formula, symmetry, case, functional, surface energy γ [J/m2]
Ca2LaZn, I4/mmm, (100) surface, r2SCAN+rVV10, 0.8